We ran r²SCAN on trigonal Ca-La-Mg-In compound CaLaMg2In2 (P-3m1) and found that its shear modulus μ is 30.5 GPa, its E-modulus is 72.8 GPa, its Poisson ratio is 0.19, its crystallographic density D_x is 4.54 g/cm³, its incompressibility K is 37.9 GPa and its elastic anisotropy (universal index) is 0.73.